First-principles data

r²SCAN+rVV10 with HSE06 band edges run on SiH/SbI₃ van der Waals heterostructure (remark: this method failed a lab check: barrier for holes) finished: valence-band offset (SbI₃ minus SiH) = -0.892 eV